DFT results

Cs2MgVCl6 in P-3m1 was studied in r²SCAN+rVV10, where its calculated minimum vertical gap between the valence and conduction bands equals 2.76 eV.

seifertite (silicon dioxide) was studied in DFT-PBE, where its magnetic moment equals 0.00 μB per atom.